DFT results

Q: What does ωB97M-V/SMD//B3LYP-D4 give for the third transition state in the aqueous oxidation of the Ge-Si bond of Ge(SiH3)(OH)2-SiH3 (a cluster model of SiGe) by peracetic acid (3 further explicit waters, etchant at 1 mol/L, multistep oxidation; at this point: Ge-O forms, Ge-Si breaks, O-O breaks and 2 H transfers)?
A: The Wiberg bond order (WBO) of the germanium–silicon bond to the leaving group is 0.67, the net atomic charge of the germanium centre from intrinsic atomic orbitals is 0.69 e, the net atomic charge of the leaving Si from IAO population analysis is 0.69 e and the Wiberg bond index of the forming Ge–O bond is 0.09.

Q: What does RPBE-D3//r2SCAN+rVV10 give for atomic N adsorbed on a free monolayer of MoS2 (0.72/nm² coverage) (remark: not checked against measurements)?
A: The adsorption energy, negative when adsorption is favourable is -1.42 eV and the adsorption energy E_ads, with ½ E(N2) as the adsorbate reference is 3.64 eV.

Q: What does PBE0-D3(BJ) give for gaseous [GaH2(NMe2)]2?
A: The dipole moment is 0.04 D, the energy of the highest occupied molecular orbital is -7.15 eV, the calculated HOMO/LUMO gap, ΔE_H-L is 6.88 eV, the ZPE correction to the electronic energy is 513.0 kJ/mol, the standard entropy S° at 298 K is 457 J/(mol K) and the harmonic ν̃ of the most intense IR band is 1966 1/cm.

Task: estimate the r2SCAN-D4//ωB97X-D3(BJ) result for gaseous Ir(OH) (name: hydroxoiridium) (remark: not checked against measurements; a ground state's spin is unsure).
Answer: electron affinity (adiabatic) 1.31 eV

Task: estimate the RPBE//r2SCAN+rVV10 result for the etch step *PtF4 + *F → PtF5(g) (the Pt is an adatom, and takes F from the terrace) on Pt(111) with 3.7 F/nm² on the terrace (surface area of 1.07 nm² per cell) (remark: not checked against measurements; its electronic state is in doubt; other bonds change too).
Answer: activation energy 1.23 eV and activation energy of the reverse reaction, measured from the adsorbed products 1.19 eV

Q: What does DFT (r2SCAN) give for an O atom (bonded to 1 In and 3 Zn; 2.80 Å from the defect) at interstitial H (charge +1; as a hydroxyl; nearest metals Ga at 2.5 Å, Zn at 2.5 Å, Zn at 2.5 Å, Zn at 2.6 Å and Ga at 3.0 Å) in a-InGaZnO4 (remark: not checked against measurements; a learned potential made the glass; without the cell's charged background, about 0.2 eV higher per unit of positive charge; with the core hole its sign may differ)?
A: The O 1s BE shift (initial state only) vs. mean O BE of the defect-free film is 0.32 eV and the change in the atom's initial-state O 1s binding energy on introducing the defect is 0.21 eV.

Task: estimate the DFT (PBEsol) result for polar o-phase ZrO2 (Pca2_1) doped with La on 6.25% of cation sites, with 1.56% of the O sites vacant for charge compensation and a further 1.56% vacant uncompensated (fully relaxed, one Zr30La2O62 special quasirandom structure (SQS), single-domain, x_1 along the long axis and x_3 along P, with P referenced to fluorite) (remark: not checked against measurements; the gap is narrow, which makes responses unsure).
Answer: piezoelectric tensor element e33 -1.75 C/m2, piezoelectric tensor element e31 -1.42 C/m2, piezoelectric tensor element e32 -1.87 C/m2, piezoelectric tensor element e15 -0.27 C/m2 and piezoelectric tensor element e24 0.71 C/m2

Task: estimate the r2SCAN+rVV10 result for initially unpassivated ruthenium (0001) surface with hydrogen adsorbed to an areal density of 7.9 atoms/nm² (surface area of 0.76 nm² per cell).
Answer: mean Bader charge on adsorbed H coordinated to 3 Ru at the fcc site -0.28 e and d_avg(H–Ru) for fcc-hollow H adatoms each bound to 3 Ru 1.888 Å

Q: What does PBEsol on HSE06 geometries give for interstitial H (charge -1; at the interface; nearest its centre are H at 0.0 Å, Si at 1.5 Å and O at 2.7 Å) in a stack of SiO2 on Si0.75Ge0.25(110) strained to Si (remark: atoms' shifts narrowly missed their lab check; one small model of the interface)?
A: The defect-induced Si 2p BE shift in the initial-state approximation (one atom, 1.5 Å from the defect center) is -1.40 eV, the defect-induced chemical shift of the oxygen 1s binding energy (initial state, one atom, lower-valued of 2 environments at 2.7 Å from the defect centre) is -0.76 eV, the defect-induced O 1s XPS binding energy shift in the initial-state approximation for the one atom of the higher-valued of 2 types located 2.7 Å from the center of the defect is -0.06 eV, the defect-induced O 1s BE shift in the initial-state approximation (one atom, 2.8 Å from the defect center) is -0.22 eV, the defect-induced Si 2p BE shift in the initial-state approximation (one atom, 2.9 Å from the defect center) is -0.61 eV and the defect-induced chemical shift of the silicon 2p binding energy (initial state, one atom, lower-valued of 2 environments at 3.1 Å from the defect centre) is -0.29 eV.

Task: estimate the DFT (PBEsol) result for Ga-doped rutile TiO2 with 2 Ga replacing Ti and 1 O vacancy per 8 formula units (minimum-energy configuration among those tried, relaxed to σ = 0, SG P1, ideal rutile axes a ≤ b, one domain, 0 K, constant strain) (remark: the same calculation in r2SCAN+rVV10 missed its lab check; functionals disagree on whether it's polar; the cell is polar, so this may be a frozen ferroelectric's response; undoped rutile TiO2 comes out much too soft).
Answer: Tr(ε_static)/3 94.2, static k-value in the a direction 95.6, static dielectric constant along b 128 and static dielectric constant along c 59.2

Task: estimate the r2SCAN+rVV10 result for an unsupported 4-cation-layer (010) slab cleaved from ferroelectric o-HfO2 (Pca21) (uncapped clean surfaces, c-axis polar) (remark: not checked against measurements; it may have no barrier to the lower form; only metastable).
Answer: polar displacement at the film center normalized to the bulk value (along the bulk polar direction) 115 %, in-plane polar displacement of cations relative to anions at the film centre (magnitude) 0.329 Å and magnitude of the out-of-plane cation off-centering relative to the anions at the slab center 0.000 Å

Q: What does optB88-vdW//r2SCAN+rVV10 give for the reaction O-H* + RuO4 → O-RuO3(OH)* on hydroxylated monoclinic ZrO2(-111) facet bearing 4.5 bridging OH groups per square nanometer (A = 1.33 nm² per cell) (remark: not checked against measurements; other bonds change too)?
A: The ΔE_r for forming the adsorbed products from the non-interacting reactants is -1.06 eV.

Q: What does ωB97X-D3(BJ) give for gaseous ZnEtPh⁺ (doublet, cation of: ethyl(phenyl)zinc)?
A: The minimum Zn–C distance between central atom and ligand is 1.939 Å, the longest Zn–C distance from the central atom to a ligand is 2.143 Å and the C–Zn–C valence angle is 179 °.

Task: estimate the transition-state theory on RPBE//r2SCAN+rVV10 result for the reaction GeH3* → GeH2* + H* (decomposition of an adsorbed fragment; the group's H moves to a surface Si atom that is three or more bonds from its site, and its Ge atom bonds to a surface Si atom that is bonded to its site) at the two atoms of one dimer (Si-GeH3 and Si-H) on otherwise clean Si (001)-2×1 surface with −1.5% in-plane lattice strain (A = 2.29 nm² per surface cell) (remark: r2SCAN+rVV10 missed its lab check on barriers; a bare dimer is flat rather than buckled in some state; a lower path may exist; its electronic state is in doubt; other bonds change too; the path was followed in a higher electronic state).
Answer: log10 of the rate constant in s⁻¹ at 400 °C 5.8, log10 of the rate constant in s⁻¹ at 600 °C 7.3, log10 of the rate constant in s⁻¹ at 800 °C 8.2 and log10 of the rate constant in s⁻¹ at 1000 °C 8.9

Q: What does RPBE//rev-vdW-DF2 give for Si3H8/MoSi2(110) (tetragonal phase, Mo/Si-terminated) (remark: the same calculation in rev-vdW-DF2 missed its lab check on binding energies; an adsorbate has partly split)?
A: The harmonic-oscillator adsorption free energy at 10 Pa, 200 °C is -0.39 eV, the harmonic-oscillator adsorption free energy at 10 Pa, 300 °C is -0.08 eV and the harmonic-oscillator adsorption free energy at 10 Pa, 400 °C is 0.22 eV.

Q: What does DFT-LDA give for perovskite SrTiO3 with 1 Hf for Ti in 4 formula units ((001) film at -2% biaxial strain, space group P4, pseudocubic axes a ≤ b) (remark: the same calculation in r2SCAN+rVV10 missed its lab check; for one orientation of the dopants; the cell is polar, so this may be a frozen ferroelectric's response; r2SCAN+rVV10 missed a lab check of how strain shifts anatase's soft mode; omits the quantum motion that keeps real SrTiO3 non-polar)?
A: The polar soft-mode frequency ω_SM along a is 127 1/cm, the soft-mode frequency along the b axis is 127 1/cm, the soft-mode frequency (E ∥ c) is 183 1/cm, the fractional soft-mode contribution to ε_ion along a is 0.34, the soft-mode fraction of the ionic dielectric constant along b is 0.34 and the Δε_soft/ε_ion along c is 0.27.